DFT results

| Formula | Space group | Case | Method | Remark | Result |
|---|---|---|---|---|---|
| InGaS2 | P-3m1 | neutral Ga-on-In antisite, under +0.75% of biaxial strain in the (0001) plane, 32-atom cell, from the pure elements | PBE+D4 | doubtful: it includes the strain energy of another functional's geometry | formation energy -0.30 eV |
| Ba4ZnCd3O4Se4 | Pm | - | DFT-LDA | doubtful: it includes the strain energy of another functional's geometry | energy of mixing from BaZnOSe and BaCdOSe in the Pm structure 3.461 meV/atom |
| SnSiO4 | Cmmm | - | HSE06 hybrid DFT | - | computed widest gap near the Fermi level 4.039 eV; computed gap between filled and empty levels 4.039 eV |
| MoFe3 | P63/mmc | (0001) surface, 6.1 Å film | DFT (PBEsol) | - | mean distance to the nearest neighbour 2.473 Å; distance between the film's outermost nuclei 4.072 Å; shortest distance between two atoms 2.441 Å |